{"compound": "Re diffusion along the Σ5 (310)[001] symmetric tilt grain boundary in fcc Ir", "method": "RPBE", "remark": "the same calculation in r2SCAN missed its lab check", "energy of the substitutional Re above the most stable state of Re there [eV]": 0.00, "energy of the pair of substitutional Re and a vacancy on Ir sites above the most stable state of Re there [eV]": 1.29, "energy of the Re interstitial or interstitialcy above the most stable state of Re there [eV]": 1.71}